Simulation summary

DFT (r2SCAN) predicts that tetragonal Hf2ZrPd (space group P4/mmm) has a density of electronic states at εF of 0.79 per eV per atom.

DFT (r2SCAN) predicts that tetragonal Tb2Fe3Si5 (space group P4/mnc) has a density of electronic states at εF of 0.27 per eV per atom.

DFT (r2SCAN) predicts that orthorhombic TbPtGa (space group Pnma) has a density of electronic states at εF of 0.50 per eV per atom.

DFT (r2SCAN) predicts that CaPdGa11 (space group C2/m) has a density of electronic states at εF of 0.31 per eV per atom.

DFT (r2SCAN) gives monoclinic La2Ru2Zn (space group C2/c) a density of electronic states at εF of 0.37 per eV per atom.

DFT (r2SCAN) predicts that orthorhombic WRh2Pt (space group Ama2) has a density of electronic states at εF of 0.66 per eV per atom.

r²SCAN+rVV10 gives Sr2PtCu (space group R3m) a density of electronic states at εF of 0.72 per eV per atom.

DFT (r2SCAN) gives orthorhombic Mg7Pt2Au2 (space group Imm2) a density of electronic states at εF of 0.30 per eV per atom.

DFT (r2SCAN) predicts that orthorhombic W5RuIr6 (space group Immm) has a density of electronic states at εF of 0.50 per eV per atom.

DFT (r2SCAN) predicts that tetragonal PtGa5 (space group I4/mcm) has a density of electronic states at εF of 0.13 per eV per atom.

DFT (r2SCAN) predicts that monoclinic Hf3Au2Zn4 (space group C2/m) has a density of electronic states at εF of 0.63 per eV per atom.

DFT (r2SCAN) gives orthorhombic HfPdCu2 (space group Pmmn) a density of electronic states at εF of 0.42 per eV per atom.

DFT (r2SCAN) gives monoclinic La3YS4 (space group C2/m) a density of electronic states at εF of 0.53 per eV per atom.

DFT (r2SCAN) predicts that Hf2FeZn (space group P4/mmm) has a density of electronic states at εF of 0.57 per eV per atom.

DFT (r2SCAN) gives tetragonal TaNi2Pt (space group I-4m2) a density of electronic states at εF of 0.41 per eV per atom.

r²SCAN+rVV10 predicts that orthorhombic La5Ge2P2 (space group Cmce) has a density of electronic states at εF of 0.80 per eV per atom.

DFT (r2SCAN) gives Nb6CrGa (space group Pm-3) a density of electronic states at εF of 0.62 per eV per atom.

DFT (r2SCAN) predicts that monoclinic Y2Ir2Zn (space group C2/c) has a density of electronic states at εF of 0.38 per eV per atom.

DFT (r2SCAN) gives tetragonal Ba2Pd4CuGa3 (space group P-4m2) a density of electronic states at εF of 0.49 per eV per atom.

DFT (r2SCAN) gives CrB-type CaSi a density of electronic states at εF of 0.37 per eV per atom.

DFT (r2SCAN) predicts that orthorhombic La2Rh4In3 (space group Cmce) has a density of electronic states at εF of 0.42 per eV per atom.

DFT (r2SCAN) gives monoclinic Mg7Ga3 (space group C2/m) a density of electronic states at εF of 0.35 per eV per atom.

r²SCAN+rVV10 predicts that orthorhombic TaWTe4 (space group Pmn2_1) has a density of electronic states at εF of 0.37 per eV per atom.

DFT (r2SCAN) predicts that orthorhombic ZrTiAl (space group Cmcm) has a density of electronic states at εF of 0.61 per eV per atom.

DFT (r2SCAN) predicts that tetragonal Ba2Ag3In5 (space group P-4m2) has a density of electronic states at εF of 0.45 per eV per atom.

DFT (r2SCAN) predicts that tetragonal Ca5Mg4Ga (space group P4/mmm) has a density of electronic states at εF of 0.72 per eV per atom.

DFT (r2SCAN) predicts that hexagonal TiAl3C3 (space group P6_3/mmc) has a density of electronic states at εF of 0.20 per eV per atom.

r²SCAN+rVV10 predicts that rhombohedral BaSrNiGe (space group R3m) has a density of electronic states at εF of 0.74 per eV per atom.

DFT (r2SCAN) gives triclinic ordered In0.25Ga0.625Al0.125 (space group P-1) a density of electronic states at εF of 0.34 per eV per atom.

DFT (r2SCAN) predicts that tetragonal YCuAsO (space group P4/nmm) has a density of electronic states at εF of 0.45 per eV per atom.

DFT (r2SCAN) predicts that Ti3Ta2Mo3 (space group Immm) has a density of electronic states at εF of 1.23 per eV per atom.

DFT (r2SCAN) predicts that tetragonal Ti2Ni3PdAl2 (space group P-4m2) has a density of electronic states at εF of 0.82 per eV per atom.